First-principles data

| crystal | space group | method | remark | result |
|---|---|---|---|---|
| ordered Ga<sub>0.75</sub>Al<sub>0.25</sub>N | Pm | revTPSS | - | orientationally averaged effective hole mass (harmonic average) 0.512 m_e |
| ordered Hg<sub>0.5</sub>Zn<sub>0.5</sub>Se | P3m1 | PBEsol | - | lowest zone-centre optic mode frequency (negative when imaginary) 28.44 cm^-1 |
| NaNbO<sub>2</sub> | R-3m | PW91 | doubtful | Fermi-surface average of v<sub>F</sub> 3.717 10⁵ m/s |
| ZrTaSi<sub>2</sub> | Pmmm | PBEsol | - | atomic volume 16.4 Å3/atom |
| SnMgGe<sub>2</sub>N<sub>4</sub> | Cm | WC | - | calculated band-gap energy 0.87 eV |
| GeBi<sub>3</sub>SbTe<sub>7</sub> | P3m1 | rev-vdW-DF2 | - | atomic volume 34.0 Å3/atom |
| Hg4BeSeTe4 | R3m | PBEsol0 | - | calculated band-gap energy 0.63 eV |
| KHfAsCl2 | P-6m2 | PET-OMat-S (machine-learned potential) | - | formation energy per atom -1.44 eV atom⁻¹ |